| formula | symmetry | functional | result |
|---|---|---|---|
| Sr3Au3Al2 | Cmcm | r2SCAN | average Bader volume of Sr 20.8 Å³; average Bader volume of Au 38.5 Å³; average Bader volume of Al 14.3 Å³ |
| K2GaF5 | C2/m | r2SCAN | average Bader volume of K 18.3 Å³; average Bader volume of Ga 6.5 Å³; average Bader volume of F 14.5 Å³ |
| Sc8CAs3Se4 | R-3m | r2SCAN | average Bader volume of Sc 11.0 Å³; average Bader volume of C 21.0 Å³; average Bader volume of As 28.8 Å³; average Bader volume of Se 29.3 Å³ |
| strontium magnesium molybdate double perovskite | P21/c | r2SCAN | average Bader volume of Sr 15.8 Å³; average Bader volume of Mg 4.4 Å³; average Bader volume of Mo 8.2 Å³; average Bader volume of O 13.2 Å³ |
| C6H12N4OS | P-1 | r2SCAN+rVV10 | average Bader volume of C 8.4 Å³; average Bader volume of H 5.1 Å³; average Bader volume of O 16.1 Å³; average Bader volume of N 13.6 Å³; average Bader volume of S 29.4 Å³ |
| Nb5Mo4Ni | P4/mmm | r2SCAN | average Bader volume of Nb 15.0 Å³; average Bader volume of Mo 18.2 Å³; average Bader volume of Ni 15.3 Å³ |
| PdCu5 | Amm2 | r2SCAN | average Bader volume of Pd 15.2 Å³; average Bader volume of Cu 11.5 Å³ |
| Zr4GaGe7 | I-4m2 | r2SCAN | average Bader volume of Zr 14.5 Å³; average Bader volume of Ga 17.4 Å³; average Bader volume of Ge 20.3 Å³ |